{"compound": "Sc3AlIn2N6", "space_group": "C2/m", "method": "optB88-vdW", "remark": "doubtful", "hole effective mass (harmonic mean over directions) [m0]": 0.692}
{"compound": "HfSSe", "space_group": "Cm, No. 8", "system": "sheet, 2 ML", "method": "PBE+D3(BJ)", "hole effective mass (harmonic mean over directions) [m0]": 0.198}